Computed values

## MgCaSrPSb (space group Cmc2_1)
HSE06 results
calculated electronic band gap: 1.49 eV

## In5Ag (space group P4/mmm)
vdW-DF3-opt2 results
average volume per atom: 24.6 A^3/atom

## Al3In2P2Sb3 (space group R3m), at 1 GPa
CAM-B3LYP results
calculated smallest valence-to-conduction band gap at the same k-point: 2.970 eV

## Al2Pt2AgLa (space group Cccm)
HSE06 results
highest phonon frequency at q = 0 for the cell used in the calculation: 372.8 cm^-1

## At2I (space group C2)
r²SCAN+D3(BJ) results
remark: doubtful
orientationally averaged electronic relative permittivity ε_r,∞: 10.07
orientationally averaged refractive index in the long-wavelength limit: 3.173

## HfZrNb2Si2 (space group I4mm)
vdW-DF-cx results
remark: doubtful: it includes the strain energy of another functional's geometry
formation energy from the elements: -0.76 eV per atom

## MnAs4 (space group P-1)
r²SCAN+rVV10 results
calculated electronic band gap: 0.26 eV

## Zn2AuY3 (space group P4/mmm)
HSE06 results
electronic DOS in a window of about ±0.2 eV centered on the Fermi energy: 0.597 states/eV per atom
G_Hill: 37.51 GPa
Young's modulus (Voigt–Reuss–Hill average): 95.33 GPa
C11: 104.3 GPa
C12: 56.89 GPa
C13: 49.32 GPa

## Ba2SrSnSe3S (space group Pm)
HSE06 results
remark: doubtful
reciprocal of the direction-averaged inverse hole effective mass: 0.517 m0

## K2Li2SrP2 (space group R-3m)
revPBE0 results
calculated smallest valence-to-conduction band gap at the same k-point: 0.171 eV

## InSb2O4Br (space group P4/mmm)
r²SCANh results
calculated smallest valence-to-conduction band gap at the same k-point: 2.634 eV

## NbPt2S3Se3 (space group Cm)
HSE06+D3(BJ) results
calculated electronic band gap: 0.00 eV

## BiInY6CO (space group F-43m)
HSE06 results
formation energy from the elements: -1.11 eV per atom

## ordered In0.25Ga0.75Sb (space group R3m)
PET-MAD-S 1.6 (machine-learned potential) results
average volume per atom: 30.4 A^3/atom

## Au2GeS3 (space group Cc)
HSE06 results
average volume per atom: 24.1 A^3/atom

## Mg2SrAs2 (space group P-3m1)
r²SCAN results
formation energy from the elements: -1.17 eV per atom